Computed values

r²SCAN gives a Nb substitutional on Sn in tetragonal rutile SnO2 (charge state +1) (remark: such values missed their lab check, which had only other elements) a mean initial-state Sn 3d binding energy shift of 2 atoms at 3.2 Å from the defect centre, relative to the pristine crystal of 0.55 eV and a mean initial-state Sn 3d binding energy shift of 3 atoms at 3.7 Å from the defect centre, relative to the pristine crystal of 0.35 eV.